Simulation summary

Formula; Space group; Case; Theory; Remark; Result; measured
PtCo2Cu2Al5; C2/m; -; DFT-r2SCAN; -; density of states within about 0.2 eV of the Fermi level 0.354 states/eV per atom; -
monoclinic C₂HgN₂Se₂; #14; -; r²SCAN+D3(BJ); doubtful; hole mass (harmonic mean over directions) 1.229 m_e; -
hexagonal SnTi₂; #194; -; DFT-r2SCAN; -; density of states within about 0.2 eV of the Fermi level 0.446 states/eV per atom; -
C14H8S2; P21/c; at 8 GPa; r²SCAN+D3(BJ); -; calculated smallest direct gap 1.992 eV; -
cubic Cu₇Nb; #225; -0.8% (001) biaxial strain; SevenNet-0 (machine-learned potential); -; "energy relative to the unstrained cell 0.386 meV/atom; mean in-plane stress, positive in tension -0.609 GPa"; -
Fe6CoMn2Ni3; P4mm; -; PET-OMat-S (machine-learned potential); -; "elastic constant C44 112.8 GPa; Poisson's ratio (Hill average) 0.285; longitudinal speed of sound in a polycrystal 5.584 km/s; transverse speed of sound in a polycrystal 3.063 km/s; elastic Debye temperature 454.7 K"; -
trigonal MoV₄Si₃C₈; #156; -; PET-OMat-S (machine-learned potential); without LO-TO splitting; highest zone-center phonon 754 cm-1; -
AsSb2S4; R-3m; -; DFT-HSE06; -; calculated band gap 0.00 eV; -
rhombohedral Ni₃IrTa₃Si₅; #160; -; MACE-MPA-0 (machine-learned potential); without LO-TO splitting; highest zone-center phonon 306 cm-1; -
cubic CdIr₇; #225; in the unit cell of Ir₇Ga; DFT-PBEsol; doubtful; density of states within about 0.2 eV of the Fermi level 0.755 states/eV per atom; -
CsLaSi2O6; P4/mmm; -; SevenNet-0 (machine-learned potential); -; lowest optical phonon at the zone centre (negative if imaginary) -324.5 cm⁻¹; -
monoclinic AlCdLiTe₃; #8; -; PET-MAD-S 1.6 (machine-learned potential); without LO-TO splitting; highest zone-center phonon 349 cm-1; -
monoclinic Ti₃HfSe₈; #12; +0.75% (001) biaxial strain; DFT-PBEsol; doubtful: the average over energy may be far from the value at the Fermi level itself, and can even change the other way; density of states within about 0.4 eV of the Fermi level 0.297 states/eV per atom; -
trigonal ZrNb₂SeTe₅; #156; -1.2% (0001) biaxial strain; rev-vdW-DF2; -; volume 26.3 Å³/atom; -
CsTlRuF6; F-43m; -; SOGGA11; -; "spin polarisation near the Fermi level -100 %; largest spin moment on one atom 1.509 μB"; -
cubic BaKP; #216; +2.4% (110) biaxial strain; DFT-PBEsol; -; volume 36.8 Å³/atom; -
cubic AgBC₄N₄; #215; -; DFT-HSE06; doubtful; hole mass (harmonic mean over directions) 5.077 m_e; -
monoclinic NiCo₈Rh₂; #12; -; PBEsol+DMFT; -; "largest lasting moment of a d shell in the paramagnet 0.965 μB; largest instantaneous moment of a d shell 1.684 μB; mass enhancement of the quasiparticles 2.453"; -
WCo2Ni; P4/mmm; +2.4% uniaxial strain along [001]; DFT-r2SCAN; -; "lattice constant a 3.596 Å; lattice constant c 3.553 Å; density 13.03 g/cm³; mean distance to the nearest neighbour 2.527 Å; shortest distance from Ni to its first shell of neighbours 2.527 Å; longest distance from Ni to its first shell of neighbours 2.543 Å"; -
tetragonal ZnPt₂Co; #99; in the unit cell of CoNi₂Zn; DFT-HSE06; -; magnetic moment 0.52 μB/atom; -
RuP4; C2221; on the lattice of FeP4; HSE12; -; calculated band gap 1.61 eV; unstrained RuP4 (r, CdP4 type, P21/c): band gap 0.38 eV (powder, 300 to 500 K, thermal gap, twice the resistivity activation energy, resistivity vs temperature)
tetragonal Al₃NiMn₂; #123; -; BLYP; -; calculated band gap 0.00 eV; -
BaCdAg2Te2F2; P4mm; -; DFT (LDA); -; formation energy -1.48 eV/atom; -
cubic TiBa₆O₈; #225; -; DFT-HSE06; -; bulk modulus 83 GPa; -
tetragonal InPd₂Pt; #123; -; DFT-PBEsol; -; bulk modulus 191 GPa; -
tetragonal PdSrTe; #109; -; AM05; doubtful: the gap is so narrow that the bands may be crossed or inverted; calculated smallest direct gap 0.334 eV; -
orthorhombic PbO; -; -; HSE06+BSE; -; "reflectance at 589 nm 24.40 %; refractive index at 589 nm 2.952"; refractive index 2.51 (massicot, at 589 nm)
Pd6Cu2Zn; Fmmm; -; HSE12s; -; calculated band gap 0.00 eV; -
tetragonal Mg₅Se₄Te; #139; -; MACE-MPA-0 (machine-learned potential); without LO-TO splitting; highest zone-center phonon 286 cm-1; -
Li2HCl; R-3m; +2% biaxial strain in the (0001) plane; WC; -; "hole mass (harmonic mean over directions) 0.801 m_e; energy relative to the unstrained cell 2.617 meV/atom; mean in-plane stress, positive in tension 1.565 GPa"; -
orthorhombic RuSrSe₃; #62; -; vdW-DF-cx; doubtful: it includes the strain energy of another functional's geometry; formation energy -0.77 eV/atom; -
orthorhombic Zn₄Ag₃CuLi; #44; +1.5% (010) biaxial strain; DFT-PBEsol; -; "density of states within about 0.2 eV of the Fermi level 0.271 states/eV per atom; energy relative to the unstrained cell 3.436 meV/atom; mean in-plane stress, positive in tension 2.515 GPa"; -